* CuC6H8O4·2H2O in No. 2: r2SCAN+rVV10 elastic constant (C11) 34.8 GPa, elastic constant (C12) 13.7 GPa, elastic constant (C13) 31.6 GPa, elastic constant (C22) 47.3 GPa, elastic constant (C23) 35.5 GPa, elastic constant (C33) 180 GPa
* AgCuSr2 in No. 38: r2SCAN meta-GGA absorption of a small sphere in water (400 to 700 nm) 40 μm²/μm³, absorption of a small sphere in water (700 to 1350 nm) 7.5 μm²/μm³
* InAuCa in No. 62: r2SCAN meta-GGA interband ε2 (3 eV) 9.7, interband ε2 (5 eV) 5.2
* Ir3NpB2 in No. 191: r2SCAN meta-GGA volume 14 Å³ per atom